First-principles data

Crystal, System, Functional, Remark, Result
a-In–Ga–Zn–O with cation ratio In:Ga:Zn = 4:2:3, "24 Zn atoms, melt-quench model no. 6, without defects", DFT-r2SCAN, such values missed their lab check; a learned potential made the glass, "average magnitude of the ⁶⁷Zn quadrupole coupling constant C_Q over all Zn atoms 22.8 MHz; mean abs(C_Q) of ⁶⁷Zn (18 sites, Zn–O CN = 4) 23.4 MHz; mean abs(C_Q) of ⁶⁷Zn (6 sites, Zn–O CN = 5) 20.8 MHz"
a-In–Ga–Zn–O with cation ratio In:Ga:Zn = 1:3:2, without defects, HSE06 on r²SCAN geometries, such values missed their lab check; a learned potential made the glass, mean size of the quadrupole coupling C_Q of ⁶⁷Zn (highest of 6 quenched samples) 24.1 MHz; scatter (1σ) of the mean size of the quadrupole coupling C_Q of ⁶⁷Zn (over 6 quenched samples) 1.2 MHz; mean size of the quadrupole coupling C_Q of ⁷¹Ga (mean over 6 quenched samples) 16.7 MHz; mean size of the quadrupole coupling C_Q of ⁷¹Ga (lowest of 6 quenched samples) 14.9 MHz; mean size of the quadrupole coupling C_Q of ⁷¹Ga (highest of 6 quenched samples) 18.7 MHz; scatter (1σ) of the mean size of the quadrupole coupling C_Q of ⁷¹Ga (over 6 quenched samples) 1.4 MHz
Ga-Zn-O in the amorphous phase (Ga:Zn at. ratio 1:1), "36 Zn atoms, melt-quench model no. 2, without defects", HSE06 on r²SCAN geometries, such values missed their lab check; a learned potential made the glass, "average magnitude of the ⁶⁷Zn quadrupole coupling constant C_Q over all Zn atoms 23.1 MHz; mean abs(C_Q) of ⁶⁷Zn (30 sites, Zn–O CN = 4) 22.7 MHz; mean abs(C_Q) of ⁶⁷Zn (5 sites, Zn–O CN = 5) 21.4 MHz"
amorphous In-Zn oxide (In:Zn = 1:1), "36 Zn atoms, defect-free, quenched sample 3", HSE06 on r²SCAN geometries, such values missed their lab check; a learned potential made the glass, "average magnitude of the ⁶⁷Zn quadrupole coupling constant C_Q over all Zn atoms 19.4 MHz; mean abs(C_Q) of ⁶⁷Zn (26 sites, Zn–O CN = 4) 20.8 MHz; mean abs(C_Q) of ⁶⁷Zn (10 sites, Zn–O CN = 5) 16.0 MHz"
In-Zn-O in the amorphous phase (In:Zn at. ratio 1:3), "54 Zn atoms, melt-quench model no. 3, without defects", HSE06 on r²SCAN geometries, such values missed their lab check; a learned potential made the glass, "average magnitude of the ⁶⁷Zn quadrupole coupling constant C_Q over all Zn atoms 21.7 MHz; mean abs(C_Q) of ⁶⁷Zn (41 sites, Zn–O CN = 4) 21.9 MHz; mean abs(C_Q) of ⁶⁷Zn (11 sites, Zn–O CN = 5) 15.9 MHz"
a-In–Ga–Zn–O with cation ratio In:Ga:Zn = 2:1:1, "18 Zn atoms, melt-quench model no. 5, without defects", r²SCAN with semicore states, such values missed their lab check; a learned potential made the glass, "average magnitude of the ⁶⁷Zn quadrupole coupling constant C_Q over all Zn atoms 20.6 MHz; mean abs(C_Q) of ⁶⁷Zn (16 sites, Zn–O CN = 4) 20.0 MHz"
a-In–Ga–Zn–O with cation ratio In:Ga:Zn = 5:1:6, "36 Zn atoms, melt-quench model no. 4, without defects", r²SCAN with semicore states, such values missed their lab check; a learned potential made the glass, "average magnitude of the ⁶⁷Zn quadrupole coupling constant C_Q over all Zn atoms 20.7 MHz; mean abs(C_Q) of ⁶⁷Zn (28 sites, Zn–O CN = 4) 21.1 MHz; mean abs(C_Q) of ⁶⁷Zn (8 sites, Zn–O CN = 5) 19.3 MHz"
a-In–Ga–Zn–O with cation ratio In:Ga:Zn = 1:3:6, without defects, DFT-r2SCAN, such values missed their lab check; a learned potential made the glass, mean size of the quadrupole coupling C_Q of ⁶⁷Zn (highest of 4 quenched samples) 24.6 MHz; scatter (1σ) of the mean size of the quadrupole coupling C_Q of ⁶⁷Zn (over 4 quenched samples) 1.2 MHz; mean size of the quadrupole coupling C_Q of ⁷¹Ga (mean over 4 quenched samples) 16.6 MHz; mean size of the quadrupole coupling C_Q of ⁷¹Ga (lowest of 4 quenched samples) 14.4 MHz; mean size of the quadrupole coupling C_Q of ⁷¹Ga (highest of 4 quenched samples) 19.0 MHz; scatter (1σ) of the mean size of the quadrupole coupling C_Q of ⁷¹Ga (over 4 quenched samples) 2.2 MHz
a-In–Ga–Zn–O with cation ratio In:Ga:Zn = 2:1:3, "36 Zn atoms, melt-quench model no. 2, without defects", DFT-r2SCAN, such values missed their lab check; a learned potential made the glass, "average magnitude of the ⁶⁷Zn quadrupole coupling constant C_Q over all Zn atoms 19.4 MHz; mean abs(C_Q) of ⁶⁷Zn (26 sites, Zn–O CN = 4) 19.6 MHz; mean abs(C_Q) of ⁶⁷Zn (9 sites, Zn–O CN = 5) 19.0 MHz"
a-In–Ga–Zn–O with cation ratio In:Ga:Zn = 1:1:4, "48 Zn atoms, melt-quench model no. 2, without defects", HSE06 on r²SCAN geometries, such values missed their lab check; a learned potential made the glass, "average magnitude of the ⁶⁷Zn quadrupole coupling constant C_Q over all Zn atoms 21.1 MHz; mean abs(C_Q) of ⁶⁷Zn (42 sites, Zn–O CN = 4) 21.8 MHz; mean abs(C_Q) of ⁶⁷Zn (6 sites, Zn–O CN = 5) 16.3 MHz"
a-In–Ga–Zn–O with cation ratio In:Ga:Zn = 2:2:1, "14 Zn atoms, melt-quench model no. 8, without defects", LAK on r²SCAN geometries, such values missed their lab check; a learned potential made the glass, "average magnitude of the ⁶⁷Zn quadrupole coupling constant C_Q over all Zn atoms 22.0 MHz; mean abs(C_Q) of ⁶⁷Zn (11 sites, Zn–O CN = 4) 21.6 MHz; mean abs(C_Q) of ⁶⁷Zn (3 sites, Zn–O CN = 5) 23.5 MHz"
a-In–Ga–Zn–O with cation ratio In:Ga:Zn = 1:2:1, "18 Zn atoms, melt-quench model no. 1, without defects", HSE06 on r²SCAN geometries, such values missed their lab check; a learned potential made the glass, "average magnitude of the ⁶⁷Zn quadrupole coupling constant C_Q over all Zn atoms 25.6 MHz; mean abs(C_Q) of ⁶⁷Zn (12 sites, Zn–O CN = 4) 26.3 MHz; mean abs(C_Q) of ⁶⁷Zn (6 sites, Zn–O CN = 5) 24.2 MHz"